DFT results

double perovskite Ba2CaTeO6, P = 12 GPa
functional: PBEsol
mean electronic dielectric constant ε∞: 4.057
frequency of the lowest Γ-point optical mode (negative values denote imaginary frequencies): -47.60 cm^-1

Nb2CuAl (Pmmm, orthorhombic), under biaxial strain of +1% in the (001) plane, other dimensions fixed
functional: PBEsol
near-Fermi-level density of states (DOS, window half-width ≈ 0.2 eV): 0.685 states/eV per atom
energy difference ΔE with respect to the unstrained lattice: 3.193 meV per atom
mean in-plane normal stress in the tension-positive convention: 3.524 GPa

B2 AlRu
functional: PBEsol
near-Fermi-level density of states (DOS, window half-width ≈ 0.2 eV): 0.790 states/eV per atom
avg. Fermi velocity vF: 5.593 10⁵ m/s
directionally averaged bare plasma frequency: 7.867 eV
direction-averaged resistivity scaling figure of merit (ρ0λ): 5.531 10⁻¹⁶ Ω m²

Zn3S2Se (P3m1)
functional: HSE06@PBE
calculated Eg: 2.59 eV

Cu2GaAlO4 (P-3m1), -0.5% uniaxial strain along [11-20]
functional: PBEsol
mean atomic volume: 10.4 Å3/atom

TiTaRu2 (P4/mmm), -2% biaxial strain in the (110) plane
functional: PET-MAD-S 1.6 (machine-learned potential)
mean atomic volume: 14.9 Å3/atom

IrSi2 (Fm-3m, cubic), +2.4% strain along the [001] axis, no transverse cell relaxation
functional: r2SCAN
near-Fermi-level density of states (DOS, window half-width ≈ 0.2 eV): 0.328 states/eV per atom
avg. Fermi velocity vF: 8.468 10⁵ m/s
energy difference ΔE with respect to the unstrained lattice: 5.498 meV per atom
σ (uniaxial, tension positive): 4.810 GPa

wurtzite cadmium(II) sulfide (P6_3mc, hexagonal)
functional: PBEsol
elastic constant C33: 95.47 GPa
elastic constant C44: 15.03 GPa
experiment: C33 = 91.83 GPa (hexagonal, single crystal, 298 K), C44 = 14.9 GPa (hexagonal, single crystal, 298 K)

Li2SrMgAsPO8 (P3)
functional: MACE-MPA-0 (machine-learned potential)
incompressibility: 87 GPa

rock salt caesium bromide (Fm-3m, cubic)
functional: GW (G0W0 from PBE)
calculated Eg: 6.98 eV
experiment: CsBr (Pm-3m): band gap = 7.3 eV

NaLaSn2O6 (Fm-3m), at 5 GPa
functional: r2SCAN
length of lattice vector a: 7.992 angstrom
mass density: 6.444 g/cc
mean NN distance: 2.164 angstrom
min. Na–1NN distance: 2.826 angstrom
longest center-to-vertex distance in the Na coordination polyhedron: 2.826 angstrom
volume change: -2.630 %

ordered Mg0.5Zn0.5O (P3m1, trigonal)
functional: PBEsol
remark: without LO-TO splitting
highest phonon wavenumber at q = 0 (without LO–TO splitting): 535 cm^-1